First-principles data

Calculations on a surface Ti atom (bonded to 5 N and H; 0.2 Å below the adsorbate-free surface's top heavy atom) beside the adsorbed product of the step Ta(NtBu)(NEt2)3 → Ta(NtBu)(NEt2)2* + NEt2* on pristine TiN (100) facet (adsorbed at a surface density of 0.86 × 10¹⁴ per cm²) with RPBE ΔSCF on r2SCAN+rVV10 geometries (remark: its lab check passed, but had no case like this; its calibration, in a metal, may not carry over; the product may have lower forms) yield a Ti 2p3/2 core-level binding energy (CLBE, Fermi-level reference, aligned to one measured peak) of 454.71 eV. Calculations on a Ti atom (in HI2OTi; bonded to O and 2 I, and to 2 O of the surface) of the adsorbed product of the step O-TiI3* + H2O → O-TiI2(OH)* + HI (earlier: TiI4 binds at O-H and loses I as HI) on hydroxylated anatase TiO2(001) surface (4.7 terminal OH/nm²) (adsorbed at a surface density of 0.78 × 10¹⁴ per cm²) with PBEsol ΔSCF on r2SCAN+rVV10 geometries (remark: its lab check passed, but had no case like this; the real surface's full reconstruction is left out; its calibration, in a metal, may not carry over; the product may have lower forms; less sure for a transition metal in a compound) yield a Ti 2p3/2 core-level binding energy (CLBE, from the surface's pre-adsorption vacuum level, aligned to one measured peak) of 462.29 eV. With PBEsol ΔSCF on r2SCAN+rVV10 geometries, we obtain for a Ti atom (bonded to 4 N, and to Cu of the surface) of intact adsorbed Ti(NMe2)4 on bare Cu(111) (coverage 0.67 per nm²) (remark: its lab check passed, but had no case like this; its calibration, in a metal, may not carry over; less sure for a transition metal in a compound) a Ti 2p3/2 core-level binding energy (CLBE, Fermi-level reference, aligned to one measured peak) of 455.34 eV. With PBEsol ΔSCF on r2SCAN geometries, we obtain for a Ti atom (bonded to 4 O at 1.82 to 2.06 Å and 1 N at 1.95 Å; bonded to the added O; 1.9 Å into the amorphous Ta2O5 from the electrode's outer plane) at interstitial O (1.8 Å into the amorphous Ta2O5 from the electrode's outer plane) in a stack of TiN(001)–amorphous Ta2O5–TiN(001) junction with O added at an areal density of 5.2 nm⁻² (remark: atoms' shifts narrowly missed their lab check; one small model of the interface; includes a wider rearrangement of the stack; atoms move off their sites; a final state screened by an electron from the metal, up to 1 eV under the poorly screened one) a Ti 2p3/2 XPS peak position in binding energy (E_F = 0, calibrated to one measured peak) of 456.78 eV, a Ti 2p XPS peak shift on the binding-energy scale, measured from the mean position inside the defect-free electrode of 1.28 eV, a Ti 2p core-level shift in the initial-state approximation, relative to the average for atoms inside the electrode in the absence of the defect of 0.78 eV and a screening term of ΔBE(Ti 2p) vs. avg. BE inside the electrode without the defect of 0.50 eV. With RPBE ΔSCF on r2SCAN+rVV10 geometries, we obtain for a Ti atom (in ClTi; bonded to Cl, and to 4 W of the surface) of the adsorbed product of the step TiCl2* → TiCl* + Cl* (earlier: TiCl4 dissociates at its bond to Cl, then the fragment gives Cl to the face) on adsorbate-free W (110) facet (adsorbed at a surface density of 0.88 × 10¹⁴ per cm²) (remark: its lab check passed, but had no case like this; its calibration, in a metal, may not carry over; the product may have lower forms; less sure for a transition metal in a compound) a Ti 2p3/2 core-level binding energy (CLBE, Fermi-level reference, aligned to one measured peak) of 453.87 eV. With RPBE ΔSCF on r2SCAN+rVV10 geometries, we obtain for a surface Ti atom (bonded to 8 Si, and to Cl of the adsorbate; level with the adsorbate-free surface's top heavy atom; one of 2 alike) beside reacted SiMe2Cl2 (split into C2H6ClSi (on Si and Ti) and Cl (on Ti)) on clean C54-TiSi2(001) slab (adsorbed at a surface density of 0.64 × 10¹⁴ per cm²) (remark: its lab check passed, but had no case like this; the thin slab distorts; the surface is metastable, as it has a lower form; its calibration, in a metal, may not carry over; other products may be lower) a Ti 2p3/2 core-level binding energy (CLBE, Fermi-level reference, aligned to one measured peak) of 453.97 eV. Calculations on a Ti atom (in C6H14O2Ti; bonded to 2 O, and to 3 O of the surface) of the adsorbed product of the step O-H* + O-Ti(OiPr)3* → (O)2Ti(OiPr)2* + iPrOH (earlier: Ti(OiPr)4 binds at O-H and loses OiPr as iPrOH) on hydroxylated monoclinic HfO2(-111), with 2.3 terminal OH and 2.3 bridging OH per nm² (coverage 0.76 per nm²) with HSE06 ΔSCF on r2SCAN+rVV10 geometries (remark: its lab check passed, but had no case like this; its calibration, in a metal, may not carry over; the product may have lower forms; less sure for a transition metal in a compound) yield a Ti 2p3/2 core-level binding energy (CLBE, from the surface's pre-adsorption vacuum level, aligned to one measured peak) of 462.36 eV. Calculations on a Ti atom (bonded to 4 N, and to 2 Al of the surface) of intact adsorbed Ti(NMe2)4 on adsorbate-free Al (111) facet (adsorbed at a surface density of 0.91 × 10¹⁴ per cm²) with r2SCAN ΔSCF on r2SCAN+rVV10 geometries (remark: its lab check passed, but had no case like this; partly dissociated, with a bond stretched by over 18%; its calibration, in a metal, may not carry over; less sure for a transition metal in a compound) yield a Ti 2p3/2 core-level binding energy (CLBE, Fermi-level reference, aligned to one measured peak) of 455.18 eV. Calculations on a Ti atom (bonded to 5 N at 1.99 to 2.16 Å and 1 F at 2.25 Å; bonded to the added F; in the electrode's outer plane against the amorphous HfO2) at F on O's site (2.1 Å into the amorphous HfO2 from the electrode's outer plane) in a stack of amorphous layers of HfO2 and SiO2 between TiN(001) contacts with 1.7 × 10¹⁴ cm⁻² of additional oxygen with LAK ΔSCF on r2SCAN geometries (remark: atoms' shifts narrowly missed their lab check; one small model of the interface; the stack has a lower, rebuilt form) yield a Ti 2p3/2 XPS peak position in binding energy (E_F = 0, calibrated to one measured peak) of 455.09 eV and a Ti 2p XPS peak shift on the binding-energy scale, measured from the mean position inside the defect-free electrode of 0.09 eV. With PBEsol ΔSCF on r2SCAN geometries, we obtain for a Ti atom (bonded to 3 O at 2.17 to 2.39 Å, 2 Al at 2.59 to 3.01 Å and 1 Ti at 3.33 Å; 3.2 Å from the defect's centre; 1.0 Å outside the electrode's outer plane) at F on C's site (2.1 Å into the electrode from the electrode's outer plane) in a stack of monoclinic HfO2(001) between Ti3AlC(001) electrodes (remark: atoms' shifts narrowly missed their lab check; one small model of the interface; includes a wider rearrangement of the stack; the stack's own moments are left out) a Ti 2p3/2 XPS peak position in binding energy (E_F = 0, calibrated to one measured peak) of 455.04 eV, a Ti 2p XPS peak shift on the binding-energy scale, measured from the mean position inside the defect-free electrode of 0.45 eV, a Ti 2p core-level shift in the initial-state approximation, relative to the average for atoms inside the electrode in the absence of the defect of 0.93 eV and a screening term of ΔBE(Ti 2p) vs. avg. BE inside the electrode without the defect of -0.48 eV. Calculations on a Ti atom (in C6H18N3Ti; bonded to 3 N, and to O of the surface) of the adsorbed product of the step O-H* + Ti(NMe2)4 → O-Ti(NMe2)3* + HNMe2 on 4H-SiC(0001), with one OH on each top Si atom (coverage 1.02 per nm²) with HSE06 ΔSCF on r2SCAN+rVV10 geometries (remark: its lab check passed, but had no case like this; an idealized termination; its calibration, in a metal, may not carry over; the product may have lower forms; less sure for a transition metal in a compound) yield a Ti 2p3/2 core-level binding energy (CLBE, from the surface's pre-adsorption vacuum level, aligned to one measured peak) of 461.30 eV. Calculations on a Ti atom (bonded to 5 N at 1.98 to 2.25 Å and 1 Si at 2.98 Å; 2.2 Å from the defect's centre; in the electrode's outer plane) at an O vacancy (2.0 Å into the amorphous SiO2 from the electrode's outer plane) in a stack of TiN(001)–amorphous SiO2–TiN(001) junction with O added at an areal density of 1.7 nm⁻² with r2SCAN ΔSCF (remark: atoms' shifts narrowly missed their lab check; one small model of the interface) yield a Ti 2p3/2 XPS peak position in binding energy (E_F = 0, calibrated to one measured peak) of 455.02 eV and a Ti 2p XPS peak shift on the binding-energy scale, measured from the mean position inside the defect-free electrode of -0.08 eV. With HSE06 ΔSCF on r2SCAN+rVV10 geometries, we obtain for a Ti atom (bonded to 4 Cl, and to Ge of the surface) of intact adsorbed TiCl4 on unpassivated germanium (100) in the p(2×2) tilted-dimer structure (adsorbed at a surface density of 0.78 × 10¹⁴ per cm²) (remark: its lab check passed, but had no case like this; its calibration, in a metal, may not carry over; less sure, as electrons probably drifted into a level that the hole pulls down; less sure for a transition metal in a compound) a Ti 2p3/2 core-level binding energy (CLBE, from the surface's pre-adsorption vacuum level, aligned to one measured peak) of 460.75 eV. With r2SCAN ΔSCF on r2SCAN+rVV10 geometries, we obtain for a Ti atom (in C4H13N2OTi; bonded to O and 2 N, and to 2 O of the surface) of the adsorbed product of the step O-Ti(NMe2)3* + H2O → O-Ti(NMe2)2(OH)* + HNMe2 (earlier: Ti(NMe2)4 binds at O-H and loses NMe2 as HNMe2) on amorphous InGaZnO4 surface with OH at an areal density of 6.9 nm⁻² (adsorbed at a surface density of 0.86 × 10¹⁴ per cm²) (remark: its lab check passed, but had no case like this; one small patch, and a learned potential made the glass; the surface is metastable, as it has a lower form; its calibration, in a metal, may not carry over; the product may have lower forms; less sure for a transition metal in a compound) a Ti 2p3/2 core-level binding energy (CLBE, from the surface's pre-adsorption vacuum level, aligned to one measured peak) of 461.48 eV. Calculations on a Ti atom (in Br2Ti; bonded to 2 Br, and to 2 O of the surface) of the adsorbed product of the step O-H* + O-TiBr3* → (O)2TiBr2* + HBr (earlier: TiBr4 binds at O-H and loses Br as HBr) on amorphous SiO2 surface with OH at an areal density of 4.1 nm⁻² (adsorbed at a surface density of 0.69 × 10¹⁴ per cm²) with PBEsol ΔSCF on r2SCAN+rVV10 geometries (remark: its lab check passed, but had no case like this; one small patch, and a learned potential made the glass; the surface is metastable, as it has a lower form; its calibration, in a metal, may not carry over; the product may have lower forms; less sure for a transition metal in a compound) yield a Ti 2p3/2 core-level binding energy (CLBE, from the surface's pre-adsorption vacuum level, aligned to one measured peak) of 463.31 eV. Calculations on a surface Ti atom (bonded to 9 Ti, and to S of the adsorbate; 0.2 Å above the adsorbate-free surface's top heavy atom; one of 2 alike) beside reacted EtSH (split into C2H5S (on Ti) and H (on Ti)) on adsorbate-free Ti (0001) facet (adsorbed at a surface density of 0.84 × 10¹⁴ per cm²) with r2SCAN ΔSCF on r2SCAN+rVV10 geometries (remark: its lab check passed, but had no case like this; other products may be lower) yield a Ti 2p3/2 core-level binding energy (CLBE, Fermi-level reference, aligned to one measured peak) of 453.82 eV, a binding energy offset of the titanium 2p3/2 photoemission peak from the substrate's own peak of 0.09 eV, an initial-state contribution to the Ti 2p3/2 core-level shift relative to the substrate peak of 0.30 eV and a Ti 2p3/2 core-level shift from the substrate line (final-state part only) of -0.21 eV.